DFT results

SrPbCd<sub>4</sub>O<sub>6</sub> (space group Cmmm) by PBE (remark: doubtful: the gap is so narrow that the bands may be inverted) => electron effective mass 0.24 electron masses
TiSO5 (space group Pnma), -0.8% biaxial strain in the (001) plane by r2SCAN (remark: doubtful) => electron effective mass 1.11 electron masses